Relaxed structures from a DFT study of interstitial In near the interface of amorphous SiO2 on amorphous InGaZnO4 (model 2)

They can include metastable forms and reference structures, such as a clean host or a free molecule. Learned potentials proposed many of the starting structures, and made any amorphous part.

A periodic cell (Ga20In21O150Si35Zn20, charge +3), relaxed in r2SCAN:
246
Lattice="11 0 0 0 11 0 0 0 26.7144" pbc="T T T"
O 7.018 1.351 0.041
In 8.427 5.76 0.114
O 3.509 8.972 0.144
O 7.32 3.838 0.53
Zn 10.721 3.454 0.666
O 6.722 6.859 0.766
O 9.64 10.408 0.789
Zn 5.845 0.119 0.868
O 6.724 9.418 0.897
Ga 2.541 10.425 1.078
Zn 2.698 7.459 1.224
O 9.757 7.68 1.245
Zn 2.366 2.491 1.665
O 3.984 6.138 1.711
O 4.201 0.019 1.774
O 1.418 9.127 1.812
Zn 10.538 0.558 2.103
O 9.77 2.402 2.112
O 1.055 4.018 2.057
O 9.092 5.26 2.124
O 1.518 0.807 2.176
In 8.473 9.092 2.15
Zn 10.748 6.449 2.34
In 7.95 3.411 2.572
In 5.733 6.582 2.613
O 1.525 6.758 2.912
O 3.527 3.192 2.954
In 2.843 5.13 3.179
O 6.653 1.939 3.268
O 7.497 7.586 3.436
Ga 4.605 10.208 3.432
O 9.082 10.73 3.375
Ga 1.678 8.489 3.61
O 6.806 5.008 3.677
O 3.576 8.708 3.71
O 6.417 10.164 3.745
In 0.032 3.366 3.755
Ga 8.536 5.936 3.866
Zn 4.865 2.307 3.979
Zn 1.959 0.666 4.105
Ga 7.541 0.6 4.163
O 10.102 6.711 4.439
O 3.875 0.543 4.487
O 9.185 4.026 4.465
O 4.462 6.198 4.46
O 0.929 9.912 4.608
O 0.439 1.651 4.855
O 1.583 4.568 5.066
Zn 6.897 8.61 5.066
Zn 10.102 10.917 5.063
Ga 5.796 5.068 5.338
O 4.643 3.609 5.465
Ga 3.778 7.636 5.503
O 1.847 7.662 5.525
O 8.62 1.236 5.559
O 5.101 8.944 5.968
O 8.395 9.493 5.972
Ga 2.914 3.667 6.061
In 0.3 6.165 6.066
O 6.7 6.651 6.109
In 8.966 3.189 6.412
Ga 1.18 9.321 6.407
O 6.106 0.99 6.515
O 2.66 1.833 6.461
In 4.306 10.997 6.518
O 6.996 4.121 6.578
Ga 0.856 1.632 6.817
O 0.04 10.912 6.895
Zn 7.787 0.271 7.145
O 9.532 5.309 7.176
O 4.03 6.678 7.175
O 10.872 3.076 7.322
O 2.743 9.716 7.252
Ga 7.711 5.73 7.372
O 10.921 8.267 7.421
Ga 9.092 8.691 7.426
Zn 5.672 7.716 7.523
Zn 6.217 2.592 7.628
O 2.992 4.068 7.852
O 8.164 2.2 8.234
O 1.105 6.029 8.197
O 8.154 7.425 8.326
Ga 3.009 5.845 8.436
Zn 3.135 2.219 8.489
O 4.22 0.535 8.622
O 8.638 10.14 8.611
Zn 10.869 4.515 8.674
O 1.341 1.27 8.836
In 10.565 10.971 8.956
O 7.021 5.387 9.129
O 5.545 8.775 9.061
Ga 0.688 7.688 9.198
In 3.584 9.551 9.192
O 5.614 2.872 9.478
O 2.649 7.607 9.65
Ga 8.617 2.712 9.931
Ga 8.618 6.281 9.853
O 0.738 9.523 9.872
Ga 5.662 4.6 10.08
O 3.916 5.374 10.104
In 7.258 9.239 10.138
O 10.15 1.621 10.181
O 9.382 4.484 10.153
O 10.27 7.163 10.223
Ga 1.05 2.15 10.436
In 4.771 1.203 10.543
O 3.056 2.463 10.568
O 0.976 3.997 10.759
O 6.163 10.802 11.058
O 7.808 7.343 11.155
O 3.516 10.464 11.163
Ga 3.55 7.097 11.3
Ga 2.787 4.142 11.393
O 8.008 2.147 11.582
O 8.766 9.998 11.586
In 1.538 10.091 11.718
O 5.95 4.744 11.886
Zn 10.495 4.782 11.896
Zn 9.765 0.838 11.986
O 0.786 1.132 12.064
O 5.099 7.839 12.064
In 9.603 8.106 12.242
O 2.81 5.757 12.377
O 2.478 8.272 12.418
In 7.236 0.307 12.683
Zn 7.117 3.436 12.769
In 6.689 6.502 12.778
O 10.651 6.417 12.865
O 2.878 3.352 13.14
In 4.164 9.468 13.111
O 0.134 9.365 13.208
Zn 1.37 6.907 13.348
O 6.005 2 13.477
O 8.219 4.87 13.531
O 10.435 3.509 13.576
O 8.965 0.652 13.81
In 1.173 2.266 13.787
O 8.094 7.749 13.798
O 2.384 10.587 13.827
O 5.611 10.621 14.102
In 3.563 4.98 14.238
O 5.339 6.178 14.447
Si 1.05 9.926 14.461
Si 9.28 4.169 14.571
Si 5.514 1.141 14.775
O 0.159 0.13 15.101
O 2.229 6.379 15.138
Si 9.522 0.015 15.199
O 4.037 1.516 15.282
O 8.335 3.076 15.339
Si 8.132 8.158 15.366
O 3.988 8.261 15.412
O 8.956 9.536 15.412
O 1.354 8.783 15.546
O 1.693 2.784 15.629
Si 5.281 7.262 15.681
O 9.959 5.016 15.787
O 6.555 8.216 15.792
O 6.549 1.306 16.007
Si 2.506 7.742 15.993
Si 3.146 2.51 16.193
O 3.977 3.999 16.172
O 8.826 7.199 16.428
O 9.114 0.86 16.484
Si 7.961 1.978 16.468
O 4.98 6.343 16.969
Si 9.456 5.871 17.083
Si 4.656 4.835 17.458
O 2.582 7.689 17.58
O 3.059 1.992 17.684
O 5.97 4.063 17.872
O 7.958 2.518 17.974
O 8.329 5.118 17.956
O 10.613 6.282 18.127
O 0.693 0.83 18.43
Si 7.434 3.924 18.552
O 3.609 4.842 18.654
Si 1.949 1.816 18.842
Si 2.6 7.989 19.184
O 1.341 3.233 19.301
O 9.829 9.816 19.258
O 3.011 9.516 19.488
Si 10.816 0.083 19.59
Si 10.872 6.613 19.707
O 1.158 7.583 19.759
O 2.847 1.135 20.004
O 3.671 7.072 19.953
O 7.373 3.902 20.153
Si 3.775 5.482 20.155
O 9.89 1.166 20.387
O 9.692 7.466 20.426
O 0.098 5.211 20.505
Si 9.263 9.016 20.601
O 0.937 10.531 20.637
Si 2.537 10.648 20.556
Si 1.219 4.051 20.694
O 5.231 5.24 20.736
O 2.62 4.798 21.044
O 7.673 9.053 20.965
Si 6.453 4.431 21.384
Si 9.348 0.599 21.816
O 0.939 2.936 21.84
O 9.791 9.994 21.843
O 7.727 0.538 21.926
O 3.164 10.534 22.013
O 5.817 3.192 22.208
Si 7.206 10.001 22.225
O 7.282 5.416 22.325
O 5.617 9.838 22.324
O 9.999 1.512 22.981
Si 4.386 10.585 23.04
Si 0.427 2.254 23.2
O 8.771 7.355 23.377
O 4.907 1.052 23.461
O 9.58 4.929 23.469
Si 5.31 2.597 23.598
Si 8.223 5.832 23.562
O 7.816 9.711 23.718
O 1.345 1.179 24.036
O 3.949 3.315 24.184
O 0.432 3.407 24.324
O 0.918 5.934 24.304
Si 8.838 8.629 24.368
O 3.866 9.869 24.389
Si 10.749 4.835 24.549
O 6.488 2.839 24.711
O 3.19 7.29 24.785
O 10.291 9.128 24.802
O 7.537 5.619 24.985
Si 2.059 6.297 25.385
O 5.553 8.227 25.437
Si 3.979 8.593 25.352
Si 1.186 1.225 25.655
Si 3.482 3.466 25.716
O 8.144 8.178 25.803
O 2.773 4.901 25.934
O 10.239 4.851 26.116
O 10.745 1.741 26.264
O 2.367 2.314 26.273
Si 6.407 2.859 26.328
O 1.515 10.77 26.28
Zn 8.956 0.906 26.545
Si 6.705 8.18 26.529
O 1.318 7.072 26.605
O 4.795 3.093 26.656
In 0.017 8.883 26.701

A periodic cell (Ga20In21O150Si35Zn20, charge +3), relaxed in r2SCAN:
246
Lattice="11 0 0 0 11 0 0 0 26.7144" pbc="T T T"
O 7.04 1.343 0.101
In 8.396 5.716 0.054
O 3.595 9.047 0.144
Zn 10.71 3.391 0.536
O 7.327 3.844 0.537
O 6.77 6.878 0.718
O 9.69 10.479 0.809
O 6.799 9.433 0.879
Zn 5.886 0.104 0.964
Ga 2.579 10.492 1.045
Zn 2.804 7.576 1.234
O 9.882 7.754 1.221
Zn 2.379 2.596 1.637
Zn 0.09 6.252 1.603
O 4.049 6.24 1.718
O 4.21 0.076 1.809
O 1.062 4.184 1.83
O 1.491 9.147 1.754
O 1.518 0.88 2.039
O 9.794 2.497 2.061
O 9.201 5.337 2.054
In 8.571 9.149 2.142
Zn 10.488 0.651 2.187
In 7.997 3.503 2.615
In 5.83 6.693 2.58
O 1.467 6.739 2.921
O 3.482 3.306 2.978
In 2.943 5.276 3.24
O 6.65 2.097 3.358
O 7.571 7.711 3.405
O 9.021 10.821 3.381
Ga 4.596 10.272 3.489
In 0.109 3.605 3.579
O 6.931 5.159 3.622
Ga 1.597 8.475 3.56
O 3.532 8.776 3.693
O 6.409 10.266 3.737
Ga 8.739 6.114 3.76
Zn 1.96 0.622 3.922
Zn 4.826 2.425 4.002
Ga 7.422 0.74 4.35
O 9.332 4.174 4.423
O 4.565 6.318 4.416
O 3.83 0.638 4.495
O 0.886 9.949 4.485
O 0.639 1.895 4.572
O 9.993 6.988 4.732
O 1.678 4.691 5.127
Zn 6.974 8.715 5.073
Zn 9.97 10.727 5.077
Ga 5.931 5.229 5.276
Ga 3.81 7.77 5.428
O 8.774 1.336 5.54
O 4.748 3.762 5.545
O 1.862 7.769 5.498
O 5.122 9.079 5.928
O 8.447 9.617 6.044
In 0.337 6.26 6.091
O 6.742 6.806 6.146
O 6.243 1.056 6.22
Ga 3.033 3.886 6.212
Ga 1.273 9.419 6.327
Ga 1 1.868 6.366
In 9.094 3.278 6.368
O 7.178 4.286 6.387
In 4.364 0.161 6.531
O 0.29 0.124 6.609
O 2.797 2.033 6.599
O 3.982 6.787 7.051
Zn 7.895 0.495 7.213
O 9.657 5.249 7.213
Zn 6.196 2.807 7.252
Ga 7.86 5.854 7.317
O 2.764 9.923 7.254
O 10.918 2.849 7.46
Zn 5.628 7.793 7.483
O 0.002 8.545 7.495
Ga 9.139 8.868 7.556
O 2.852 4.279 7.982
O 8.113 2.322 8.123
O 1.041 6.171 8.199
O 8.32 7.468 8.349
Ga 2.968 6.115 8.416
In 10.934 0.343 8.587
O 4.448 0.648 8.617
O 8.934 10.444 8.588
Zn 3.187 2.434 8.738
Zn 0.034 4.492 8.659
O 5.431 3.17 8.97
O 7.204 5.352 9.041
O 5.478 8.802 9.041
Ga 0.603 7.856 9.235
In 3.593 9.767 9.206
O 1.603 1.313 9.279
O 2.489 7.856 9.595
Ga 8.581 2.74 9.841
O 4.205 5.94 9.842
Ga 5.649 4.755 9.885
Ga 8.72 6.217 9.852
O 0.259 9.744 10.055
O 9.986 1.5 10.204
O 9.497 4.396 10.167
O 10.3 7.158 10.318
In 5.319 1.491 10.369
Zn 9.423 10.604 10.579
Ga 0.769 2.056 10.717
O 3.602 2.635 10.736
In 6.681 8.782 10.673
O 1.042 3.866 10.879
O 7.358 2.135 11.114
O 3.38 10.488 11.132
Ga 3.611 7.104 11.228
O 7.812 7.031 11.257
O 5.956 10.712 11.29
Ga 2.781 3.909 11.679
O 5.874 4.717 11.724
O 8.401 9.609 11.749
In 1.461 10.106 11.754
Zn 10.54 4.638 11.972
O 5.218 7.904 12.011
O 0.81 1.087 12.236
O 2.985 5.66 12.291
In 9.572 7.869 12.381
O 2.577 8.221 12.366
Zn 6.95 3.379 12.638
In 7.287 0.332 12.709
In 6.651 6.3 12.881
O 10.728 6.254 12.922
In 4.181 9.652 12.949
O 0.159 9.135 13.249
Zn 1.425 6.931 13.255
O 2.601 3.355 13.43
O 8.072 4.704 13.531
O 6.039 1.977 13.559
O 10.323 3.456 13.655
O 8.891 0.694 13.832
O 8.092 7.5 13.913
O 2.345 10.464 13.86
In 0.925 2.11 14.009
O 5.596 10.591 14.157
In 3.431 5.002 14.339
O 5.225 6.183 14.452
Si 1.005 9.831 14.494
Si 9.158 4.106 14.619
Si 5.508 1.098 14.827
O 0.08 0.068 15.035
O 2.122 6.421 15.133
Si 9.43 10.978 15.153
O 4.019 1.502 15.286
O 8.895 9.474 15.311
Si 8.078 8.099 15.422
O 8.293 3.037 15.475
O 3.922 8.24 15.521
O 9.812 5.083 15.749
Si 5.21 7.254 15.715
O 1.285 8.808 15.696
O 1.591 2.584 15.826
O 6.495 8.194 15.792
O 6.505 1.238 16.093
Si 2.438 7.738 16.052
Si 3.111 2.438 16.236
O 3.884 3.971 16.212
O 9.079 0.756 16.508
Si 7.93 1.882 16.542
O 8.746 7.247 16.592
O 4.985 6.277 16.98
Si 9.391 5.867 17.115
Si 4.64 4.777 17.476
O 2.528 7.577 17.633
O 3.154 1.947 17.748
O 5.953 3.975 17.848
O 8.306 5.049 17.978
O 7.942 2.421 18.052
O 10.589 6.237 18.132
O 0.732 0.802 18.438
Si 7.408 3.851 18.556
O 3.635 4.813 18.706
Si 1.99 1.789 18.855
Si 2.571 7.948 19.215
O 1.371 3.214 19.287
O 9.844 9.798 19.252
O 2.98 9.485 19.481
Si 10.834 0.064 19.584
Si 10.848 6.58 19.708
O 1.131 7.549 19.804
O 2.848 1.111 20.05
O 3.654 7.059 20
O 7.338 3.873 20.154
Si 3.771 5.47 20.194
O 9.903 1.151 20.375
O 9.665 7.442 20.418
O 0.076 5.174 20.498
Si 9.263 9 20.586
Si 2.529 10.614 20.563
Si 1.215 4.032 20.674
O 0.93 10.508 20.655
O 5.214 5.24 20.812
O 7.672 9.048 20.946
O 2.6 4.788 21.066
Si 6.47 4.44 21.394
Si 9.353 0.591 21.799
O 0.927 2.914 21.813
O 9.781 9.98 21.837
O 7.731 0.538 21.906
O 3.167 10.478 22.014
Si 7.218 10 22.205
O 5.889 3.203 22.253
O 7.347 5.451 22.265
O 5.631 9.823 22.311
O 9.997 1.503 22.974
Si 4.401 10.572 23.018
Si 0.424 2.251 23.176
O 8.83 7.386 23.349
O 4.922 1.043 23.428
O 9.641 4.974 23.426
Si 8.273 5.865 23.507
Si 5.353 2.574 23.609
O 7.828 9.722 23.705
O 1.364 1.183 23.994
O 3.993 3.3 24.188
O 0.447 3.417 24.296
O 0.984 5.946 24.335
Si 8.883 8.662 24.336
O 3.887 9.868 24.375
Si 10.795 4.86 24.513
O 6.512 2.786 24.749
O 10.328 9.189 24.773
O 7.56 5.62 24.913
O 3.213 7.303 24.88
Si 2.112 6.264 25.443
O 5.608 8.254 25.418
Si 4.036 8.62 25.359
Si 1.205 1.209 25.608
Si 3.516 3.431 25.712
O 8.206 8.186 25.771
O 2.831 4.871 25.952
O 10.266 4.889 26.083
O 10.749 1.716 26.185
O 2.38 2.296 26.241
O 1.545 10.75 26.221
Si 6.421 2.83 26.363
Zn 8.953 0.913 26.533
Si 6.773 8.214 26.5
O 4.806 3.056 26.68
O 1.35 6.978 26.706
In 0.046 8.998 26.68

A periodic cell (Ga20In21O150Si35Zn20, charge +3), relaxed in HSE06:
246
Lattice="11 0 0 0 11 0 0 0 26.7144" pbc="T T T"
O 7.001 1.32 0.01
In 8.376 5.68 0.076
O 3.523 8.999 0.115
O 7.319 3.792 0.517
Zn 10.725 3.471 0.666
Zn 5.837 0.065 0.826
O 6.737 6.833 0.756
O 9.649 10.431 0.774
O 6.751 9.387 0.895
Ga 2.552 10.448 1.069
Zn 2.715 7.489 1.213
O 9.807 7.747 1.293
Zn 2.367 2.524 1.674
O 4.002 6.184 1.734
O 4.213 0.011 1.774
O 1.454 9.144 1.808
Zn 10.541 0.59 2.078
O 9.774 2.428 2.115
O 1.047 4.038 2.069
O 9.069 5.279 2.091
In 8.497 9.111 2.148
O 1.532 0.83 2.171
Zn 10.758 6.463 2.34
In 7.962 3.425 2.578
In 5.754 6.596 2.615
O 3.541 3.245 2.939
O 1.542 6.78 2.915
In 2.86 5.168 3.187
O 6.668 1.977 3.287
O 7.499 7.608 3.428
Ga 4.606 10.237 3.448
O 9.081 10.746 3.365
Ga 1.694 8.507 3.61
O 6.815 5.034 3.677
O 3.578 8.743 3.74
In 0.035 3.38 3.757
Ga 8.539 5.956 3.839
O 6.414 10.195 3.757
Zn 4.863 2.344 3.976
Ga 7.552 0.619 4.145
Zn 1.952 0.669 4.102
O 9.189 4.032 4.445
O 10.112 6.695 4.418
O 3.876 0.571 4.499
O 4.472 6.229 4.466
O 0.929 9.919 4.612
O 0.439 1.671 4.843
O 1.589 4.592 5.067
Zn 6.906 8.636 5.069
Zn 10.092 10.917 5.069
Ga 5.805 5.096 5.338
O 4.64 3.651 5.458
O 1.849 7.679 5.531
Ga 3.785 7.661 5.514
O 8.61 1.249 5.555
In 0.312 6.183 6.046
O 5.109 8.967 5.978
O 8.413 9.506 5.981
Ga 2.919 3.697 6.066
O 6.697 6.663 6.119
In 8.955 3.202 6.392
Ga 1.19 9.339 6.41
In 4.31 0.018 6.527
O 2.648 1.872 6.462
O 6.099 1.001 6.566
O 7.008 4.138 6.574
Ga 0.847 1.663 6.799
O 0.053 10.939 6.896
Zn 7.792 0.286 7.148
O 9.538 5.337 7.138
O 4.021 6.719 7.192
O 10.849 3.096 7.294
O 2.753 9.734 7.251
Ga 7.721 5.745 7.367
O 10.931 8.304 7.431
Ga 9.102 8.711 7.441
Zn 5.673 7.737 7.533
Zn 6.239 2.615 7.652
O 2.995 4.101 7.851
O 8.181 2.232 8.243
O 1.1 6.057 8.196
O 8.165 7.433 8.314
Ga 3.002 5.87 8.441
Zn 3.105 2.247 8.494
O 4.185 0.551 8.624
Zn 10.833 4.553 8.629
O 8.654 10.157 8.621
O 1.317 1.324 8.838
In 10.582 10.993 8.949
O 7.019 5.413 9.123
O 5.559 8.814 9.067
Ga 0.681 7.715 9.202
In 3.595 9.56 9.19
O 5.599 2.897 9.487
O 2.644 7.633 9.659
Ga 8.641 2.723 9.942
Ga 8.608 6.313 9.854
O 0.735 9.553 9.881
O 9.385 4.508 10.137
Ga 5.66 4.626 10.077
O 3.911 5.395 10.11
In 7.258 9.283 10.15
O 10.152 1.61 10.2
O 10.256 7.199 10.216
In 4.756 1.217 10.521
Ga 1.044 2.163 10.458
O 3.054 2.477 10.585
O 0.977 3.996 10.807
O 6.173 10.861 11.044
O 7.797 7.373 11.154
O 3.518 10.466 11.158
Ga 3.538 7.114 11.308
Ga 2.783 4.156 11.407
O 8.024 2.171 11.592
O 8.741 10.006 11.603
In 1.546 10.103 11.718
O 5.979 4.778 11.874
Zn 10.49 4.801 11.903
Zn 9.771 0.825 12.006
O 0.793 1.145 12.083
O 5.082 7.856 12.076
In 9.586 8.124 12.247
O 2.816 5.771 12.385
O 2.474 8.289 12.42
In 7.227 0.348 12.68
Zn 7.118 3.459 12.773
In 6.674 6.532 12.774
O 10.648 6.451 12.843
In 4.152 9.485 13.108
O 2.882 3.382 13.16
O 0.131 9.385 13.189
Zn 1.364 6.923 13.353
O 6.017 2.016 13.495
O 10.44 3.526 13.589
O 8.216 4.866 13.571
O 8.95 0.626 13.825
In 1.176 2.31 13.782
O 8.085 7.738 13.805
O 2.379 10.585 13.826
O 5.601 10.64 14.079
In 3.563 5.003 14.247
O 5.332 6.189 14.446
Si 1.042 9.93 14.451
Si 9.283 4.164 14.591
Si 5.519 1.146 14.777
O 0.145 0.11 15.112
O 2.23 6.384 15.138
Si 9.514 10.989 15.208
O 4.048 1.524 15.289
O 8.37 3.054 15.364
Si 8.122 8.142 15.373
O 3.984 8.265 15.411
O 8.964 9.504 15.417
O 1.349 8.774 15.519
O 1.694 2.751 15.634
Si 5.273 7.268 15.682
O 9.967 5.016 15.798
O 6.546 8.219 15.794
O 6.553 1.294 16.006
Si 2.504 7.748 15.985
Si 3.149 2.507 16.196
O 3.963 4.005 16.173
O 8.79 7.171 16.438
O 9.099 0.82 16.498
Si 7.965 1.954 16.476
O 4.963 6.345 16.961
Si 9.459 5.864 17.092
Si 4.664 4.834 17.449
O 2.572 7.702 17.568
O 3.074 1.999 17.689
O 5.997 4.078 17.821
O 7.947 2.493 17.98
O 8.366 5.087 17.979
O 10.614 6.303 18.122
O 0.713 0.841 18.434
Si 7.436 3.909 18.54
O 3.648 4.831 18.667
Si 1.969 1.821 18.848
Si 2.608 7.995 19.168
O 1.365 3.236 19.311
O 9.848 9.83 19.251
O 3.02 9.52 19.466
Si 10.836 0.091 19.587
Si 10.884 6.624 19.699
O 1.174 7.583 19.752
O 3.684 7.081 19.926
O 2.867 1.133 20.002
O 7.339 3.888 20.136
Si 3.788 5.497 20.154
O 9.91 1.173 20.381
O 9.714 7.484 20.422
O 0.109 5.22 20.488
Si 2.553 10.644 20.542
Si 9.284 9.03 20.589
O 0.956 10.535 20.629
Si 1.232 4.068 20.691
O 5.233 5.271 20.763
O 2.626 4.825 21.038
O 7.697 9.067 20.953
Si 6.453 4.438 21.376
Si 9.37 0.609 21.806
O 0.952 2.966 21.846
O 9.81 10.006 21.831
O 7.753 0.544 21.926
O 3.188 10.508 21.991
O 5.819 3.209 22.206
Si 7.239 10.007 22.218
O 7.318 5.414 22.289
O 5.651 9.849 22.311
O 10.017 1.523 22.968
Si 4.41 10.583 23.014
Si 0.436 2.275 23.197
O 4.901 1.06 23.424
O 8.778 7.355 23.368
O 9.594 4.943 23.466
Si 8.232 5.833 23.538
Si 5.306 2.599 23.584
O 7.845 9.71 23.711
O 1.351 1.204 24.035
O 3.951 3.316 24.174
O 0.428 3.419 24.326
O 0.93 5.938 24.306
Si 8.852 8.618 24.365
O 3.909 9.869 24.367
Si 10.756 4.85 24.548
O 6.481 2.82 24.7
O 3.204 7.304 24.765
O 10.299 9.112 24.812
O 7.522 5.607 24.944
Si 3.999 8.599 25.336
Si 2.078 6.314 25.373
O 5.566 8.217 25.446
Si 1.191 1.255 25.652
Si 3.488 3.48 25.703
O 8.158 8.155 25.794
O 2.803 4.924 25.917
O 10.23 4.867 26.108
O 10.748 1.759 26.258
O 2.363 2.35 26.267
Si 6.397 2.825 26.314
O 1.528 10.806 26.278
Zn 8.956 0.892 26.491
Si 6.726 8.155 26.526
O 4.794 3.089 26.64
O 1.343 7.093 26.589
In 0.025 8.893 26.706

A periodic cell (Ga20In21O150Si35Zn20, charge +2, net moment 1 μB), relaxed in HSE06:
246
Lattice="11 0 0 0 11 0 0 0 26.7144" pbc="T T T"
O 7.007 1.339 0.018
In 8.393 5.714 0.094
O 3.513 8.994 0.108
O 7.319 3.814 0.509
Zn 10.72 3.474 0.67
O 6.731 6.851 0.75
O 9.658 10.427 0.784
Zn 5.848 0.094 0.859
O 6.752 9.407 0.885
Ga 2.546 10.446 1.071
Zn 2.706 7.483 1.213
O 9.781 7.724 1.264
Zn 2.358 2.514 1.684
O 3.997 6.178 1.721
O 4.207 0.01 1.768
O 1.437 9.139 1.795
Zn 10.539 0.578 2.119
O 9.753 2.413 2.088
O 1.04 4.021 2.066
O 9.069 5.272 2.092
O 1.53 0.819 2.17
In 8.489 9.105 2.151
Zn 10.742 6.471 2.357
In 7.952 3.419 2.574
In 5.743 6.598 2.613
O 3.567 3.253 2.897
O 1.538 6.777 2.895
In 2.86 5.164 3.185
O 6.657 1.961 3.265
O 7.496 7.603 3.421
Ga 4.6 10.23 3.445
O 9.072 10.741 3.365
Ga 1.69 8.5 3.608
O 6.803 5.029 3.667
O 3.574 8.735 3.711
O 6.411 10.187 3.742
In 0.029 3.382 3.765
Ga 8.527 5.944 3.844
Zn 4.853 2.34 3.967
Zn 1.942 0.659 4.113
Ga 7.537 0.616 4.154
O 9.171 4.024 4.433
O 10.107 6.689 4.403
O 3.87 0.568 4.489
O 4.466 6.229 4.455
O 0.916 9.911 4.6
O 0.424 1.66 4.832
O 1.589 4.588 5.047
Zn 6.906 8.629 5.07
Zn 10.064 10.888 5.088
Ga 5.794 5.094 5.335
O 4.627 3.65 5.439
O 1.849 7.678 5.513
Ga 3.78 7.656 5.511
O 8.601 1.248 5.554
In 0.303 6.184 6.048
O 5.103 8.965 5.961
O 8.422 9.501 5.965
Ga 2.909 3.693 6.062
O 6.692 6.664 6.108
O 2.638 1.867 6.447
In 8.945 3.203 6.392
Ga 1.183 9.335 6.404
In 4.305 0.019 6.523
O 6.096 1.004 6.544
O 6.992 4.14 6.571
Ga 0.838 1.656 6.798
O 0.048 10.93 6.894
O 9.522 5.329 7.131
Zn 7.785 0.301 7.163
O 4.02 6.707 7.182
O 2.75 9.731 7.236
O 10.848 3.1 7.275
Ga 7.708 5.747 7.368
O 10.925 8.285 7.413
Ga 9.097 8.712 7.439
Zn 5.662 7.741 7.532
Zn 6.225 2.614 7.647
O 3 4.097 7.846
O 8.171 2.229 8.239
O 1.095 6.045 8.19
O 8.16 7.433 8.312
Ga 3.001 5.867 8.442
Zn 3.102 2.244 8.491
O 4.187 0.555 8.618
Zn 10.823 4.548 8.623
O 8.642 10.158 8.617
O 1.312 1.331 8.827
In 10.58 10.985 8.956
O 7.011 5.418 9.126
O 5.544 8.819 9.063
Ga 0.68 7.703 9.196
In 3.574 9.562 9.186
O 5.614 2.893 9.493
O 2.646 7.611 9.652
Ga 8.635 2.723 9.94
Ga 8.604 6.314 9.854
O 0.754 9.543 9.863
O 9.38 4.507 10.139
Ga 5.662 4.622 10.083
O 3.912 5.382 10.113
O 10.152 1.62 10.195
O 10.255 7.198 10.219
In 7.248 9.282 10.151
In 4.762 1.217 10.521
Ga 1.044 2.166 10.454
O 3.05 2.477 10.582
O 0.978 3.998 10.819
O 6.148 10.831 11.088
O 7.8 7.374 11.161
O 3.504 10.481 11.153
Ga 3.543 7.117 11.303
Ga 2.789 4.159 11.402
O 8.018 2.165 11.593
O 8.754 10.013 11.61
In 1.531 10.101 11.718
O 5.977 4.779 11.885
Zn 10.495 4.811 11.897
Zn 9.777 0.822 12.001
O 0.791 1.148 12.086
O 5.088 7.855 12.076
In 9.592 8.127 12.245
O 2.815 5.778 12.384
O 2.485 8.299 12.416
In 7.239 0.347 12.693
Zn 7.121 3.46 12.769
In 6.677 6.537 12.777
O 10.649 6.452 12.853
In 4.176 9.524 13.055
O 2.9 3.389 13.162
O 0.146 9.37 13.218
Zn 1.37 6.938 13.341
O 6.045 2.019 13.531
O 10.441 3.534 13.598
O 8.21 4.866 13.59
O 8.966 0.636 13.84
In 1.185 2.326 13.77
O 8.091 7.743 13.816
O 2.394 10.591 13.832
O 5.615 10.637 14.105
In 3.577 5.019 14.236
O 5.344 6.199 14.463
Si 1.064 9.933 14.465
Si 9.284 4.164 14.598
Si 5.539 1.142 14.799
O 0.16 0.106 15.132
O 2.237 6.393 15.139
Si 9.531 10.994 15.217
O 4.067 1.525 15.306
O 8.378 3.056 15.385
Si 8.133 8.149 15.381
O 8.966 9.515 15.435
O 4 8.264 15.46
O 1.702 2.749 15.632
O 1.373 8.792 15.553
Si 5.288 7.271 15.703
O 9.969 5.014 15.81
O 6.564 8.218 15.822
O 6.566 1.288 16.04
Si 2.516 7.747 15.997
Si 3.158 2.514 16.191
O 3.969 4.013 16.177
O 8.815 7.184 16.447
O 9.119 0.824 16.514
Si 7.981 1.951 16.49
O 5.002 6.337 16.985
Si 9.459 5.866 17.096
Si 4.672 4.83 17.455
O 2.568 7.668 17.585
O 3.078 2.01 17.689
O 5.988 4.051 17.85
O 7.968 2.498 17.996
O 8.349 5.101 17.977
O 10.613 6.289 18.138
O 0.717 0.84 18.429
Si 7.44 3.909 18.547
O 3.648 4.838 18.67
Si 1.971 1.823 18.84
Si 2.605 7.985 19.175
O 9.853 9.825 19.246
O 1.363 3.236 19.31
O 3.017 9.514 19.464
Si 10.838 0.089 19.579
Si 10.884 6.619 19.709
O 1.171 7.582 19.768
O 3.679 7.08 19.95
O 2.868 1.131 19.994
O 7.357 3.898 20.147
Si 3.791 5.494 20.158
O 9.91 1.171 20.37
O 9.713 7.481 20.427
O 0.114 5.217 20.502
Si 2.554 10.643 20.535
Si 9.286 9.029 20.585
O 0.957 10.536 20.624
Si 1.236 4.062 20.693
O 5.239 5.268 20.762
O 7.697 9.069 20.943
O 2.633 4.813 21.042
Si 6.459 4.439 21.381
Si 9.369 0.61 21.797
O 0.956 2.953 21.839
O 9.81 10.008 21.823
O 7.752 0.546 21.908
O 3.192 10.51 21.983
O 5.822 3.205 22.203
Si 7.239 10.01 22.209
O 7.308 5.418 22.304
O 5.651 9.851 22.303
O 10.015 1.525 22.957
Si 4.41 10.583 23.011
Si 0.435 2.272 23.194
O 4.906 1.059 23.418
O 8.77 7.364 23.361
O 9.595 4.954 23.459
Si 8.233 5.841 23.546
Si 5.311 2.598 23.584
O 7.849 9.721 23.698
O 1.349 1.202 24.03
O 3.954 3.314 24.168
O 0.425 3.423 24.312
O 0.934 5.938 24.292
Si 8.851 8.627 24.361
O 3.903 9.868 24.358
Si 10.757 4.855 24.544
O 6.487 2.822 24.695
O 3.206 7.305 24.751
O 10.302 9.107 24.806
O 7.537 5.618 24.957
Si 3.994 8.601 25.333
Si 2.079 6.317 25.362
O 5.563 8.229 25.438
Si 1.194 1.257 25.651
Si 3.49 3.481 25.698
O 8.148 8.174 25.783
O 2.804 4.926 25.901
O 10.234 4.871 26.101
O 10.754 1.768 26.246
O 2.368 2.35 26.255
Si 6.404 2.84 26.312
O 1.533 10.808 26.27
Zn 8.969 0.922 26.55
Si 6.72 8.173 26.523
O 4.8 3.098 26.629
O 1.341 7.095 26.573
In 0.02 8.894 26.709
